Calculated properties

Within rev-vdW-DF2, atomic H adsorbed on Rh(111) precovered with 1.3 hfac per nm² (1.57 nm² cell, hfac: hexafluoroacetylacetonate) is found to have a shortest H–Rh bond length between adsorbate and surface of 1.85 Å.